tetragonal K2MgPb (P4/nmm) by r2SCAN -> mass density 2.93 g/cm3, decomposition energy ΔE_d (compound minus competing phases) 17 meV atom⁻¹, cohesive energy E_c 1.76 eV/atom, density of states at the Fermi energy 0.68 per eV per atom
monoclinic NaCuV2O6 (C2/c) by r2SCAN -> mass density 3.54 g/cm3, decomposition energy ΔE_d (compound minus competing phases) -4 meV atom⁻¹, cohesive energy E_c 5.35 eV/atom
monoclinic ordered Hg0.25Cd0.75Bi (P21) by r2SCAN -> mass density 8.86 g/cm3, decomposition energy ΔE_d (compound minus competing phases) 37 meV atom⁻¹, cohesive energy E_c 1.56 eV/atom, density of states at the Fermi energy 0.082 per eV per atom
Ti5RuSb3 (P63/mcm) by r2SCAN -> mass density 7.23 g/cm3, decomposition energy ΔE_d (compound minus competing phases) 125 meV atom⁻¹, cohesive energy E_c 4.65 eV/atom, density of states at the Fermi energy 0.95 per eV per atom